{"formula": "amorphous Ga-Zn-O with Ga:Zn = 1:1", "case": "Ga atom (bonded to 5 O; 3.24 Å from the defect) at an O vacancy (charge 0; the missing O was bonded to 1 Ga and 3 Zn; nearest metals Zn at 1.6 Å, Zn at 1.6 Å, Zn at 1.9 Å, Ga at 2.2 Å and Ga at 3.2 Å)", "xc": "DFT (r2SCAN)", "remark": "such values missed their lab check; a learned potential made the glass", "⁷¹Ga quadrupole coupling constant (C_Q) [MHz]": -23.4, "EFG tensor asymmetry": 0.38}
{"formula": "w-aluminium nitride", "case": "Hf(Al)-V(N) associate, charge +1, spin 1/2, about Cs symmetry, nucleus: Hf with 4 N at 2.04 to 2.88 Å, part of the defect and with the most spin", "xc": "hybrid DFT (HSE06)", "remark": "hardly checked against measurements for such a metal; the orbital term is left out, and may be large; the isotropic part lacks core polarization", "A_iso(¹⁷⁷Hf) [MHz]": 29.4, "¹⁷⁷Hf anisotropic hyperfine parameter b (A∥ = a + 2b) [MHz]": 27.4}
{"formula": "boron nitride", "sg": "F-43m, no. 216", "case": "C(B)-O(N) associate, minimum-energy configuration at every charge state", "xc": "DD-r2SCAN", "remark": "not checked against measurements", "relaxation volume in charge state +1 with the Fermi level at the valence band maximum [Å³]": 1.2, "trace of the relaxation volume tensor for q = +1, E_F at the CBM [Å³]": 1.8, "∂E^f/∂ε_biax, (001) plane, tensile ε > 0, q = +1, E_F = VBM [meV/%]": -46, "minimum ∂E_form/∂ε over orientations, uniaxial tension along [110] with lateral relaxation, charge state +1, Fermi level at E_v [meV/%]": -104, "upper limit over orientations of the formation energy vs. tensile strain slope, uniaxial stress along [110], charge +1, Fermi energy at the valence band edge [meV/%]": 57}
{"formula": "first transition state for Sc–O bond cleavage in Sc(OH)2(H2O)-OSc(OH)2(H2O) (Sc2O3 cluster model) by H3PO4 in water", "case": "3 further explicit waters, etchant at 1 mol/L, a path on which the metal first binds the new group; at this point: Sc-O forms", "xc": "ωB97M-V/SMD//B3LYP-D4", "Sc-O Wiberg bond order (forming bond)": 0.10}
{"formula": "Ru in place of one Si atom 0.4 Å below the Sc-terminated ScSi(010) surface", "case": "axes c < a < b", "xc": "RPBE on rescaled rev-vdW-DF2 geometries", "remark": "the same calculation in rev-vdW-DF2 missed its lab check on pure metals", "ΔE_sub (Ru from Ru(s), Si to Si(s)) [eV]": 1.01}
{"formula": "the aqueous conversion of [Bi(NO3)(OH)(H2O)5]⁺ (distorted pentagonal bipyramidal, singlet, ligand bound by 1 O) to [Bi(NO3)(OH)(H2O)4]⁺ (pentagonal pyramidal, singlet, ligand bound by 1 O)", "case": "balanced by liquid water; ligand, in any protonation state: nitrate", "xc": "r2SCAN-D4/SMD//B3LYP-D4 with no outer waters", "remark": "not checked against measurements", "standard free energy change ΔG° at 25 °C [kJ mol⁻¹]": -11.7}
{"formula": "GeO2 glass", "case": "one triplet O2 molecule, energetically preferred site in one glass model, centered 3.07 Å from the nearest atom of the unperturbed network, closest approach O–O at 2.93 Å, guest at rest", "xc": "r2SCAN+rVV10", "remark": "a learned potential made the glass; the search can miss sites where the gas takes an electron or reacts", "harmonic vibrational frequency of the guest's highest mode with the glass atoms frozen [cm⁻¹]": 1640, "2nd largest harmonic wavenumber of the guest species with the host immobilized [cm⁻¹]": 100, "harmonic vibrational frequency of the guest's 3rd highest mode with the glass atoms frozen [cm⁻¹]": 80, "rigid-host harmonic frequency ω of guest mode 4 (in descending order of frequency) [cm⁻¹]": 60, "rigid-host harmonic frequency ω of guest mode 5 (in descending order of frequency) [cm⁻¹]": 40}
{"formula": "Hf0.5Zr0.5O2:(Sc,P) in the polar Pca2₁ phase, on 9.38% and 9.38% of cation sites respectively", "case": "0 GPa, Hf13Zr13Sc3P3O64 quasirandom supercell, single configuration, single domain, 1-axis on the long axis, 3-axis on the polarization vector as defined from cubic fluorite", "xc": "hybrid DFT (HSE06)", "remark": "not checked against measurements", "d33 [pm/V]": 2.7, "d31 [pm/V]": -3.3, "d32 [pm/V]": -3.6, "d15 [pm/V]": 0.7, "d24 [pm/V]": 11.0, "effective piezoelectric coefficient d33,f of a clamped film along c [pm/V]": 0.19}